Calculated properties

## In7Sb7S7P2Te12 [P1], intermediate pair
r2SCAN+D3(BJ) results
shortest distance between the two P atoms: 5.686 Å

## Si7P [Amm2], intermediate pair
r2SCAN results
shortest distance between the two P atoms: 3.830 Å

## Si5PC2 [P1], intermediate pair
PBE results
shortest distance between the two P atoms: 3.317 Å